Simulation summary

Q: What does r2SCAN, on the structure from r2SCANh give for SnWO4 (space group Pnna)?
A: The high-frequency dielectric constant calculated with r2SCAN is 6.29.

Q: What does r2SCAN, on the structure from HSEsol give for CdAlSbTe (space group R3m)?
A: The high-frequency dielectric constant calculated with r2SCAN is 8.89.

Task: estimate the r2SCAN, on the structure from r2SCANh result for zircon-type LuVO4 (space group I41/amd).
Answer: high-frequency dielectric constant calculated with r2SCAN 4.12

Task: estimate the r2SCAN, on the structure from HSEsol result for the potassium mercury tin telluride K₂HgSnTe₄ (space group I4̄2m).
Answer: high-frequency dielectric constant calculated with r2SCAN 7.88